Computed values

[CCSD(T) with measured sublimation enthalpies] the reaction Rh(C2H4)2(acac)(g) + 19/4 O2(g) → Rh(s) + 2 C2H4(g) + 3 CO2(g) + 2 CO(g) + 7/2 H2O(g), acac: acetylacetonate: ΔH_298K for the reaction = -19.84 eV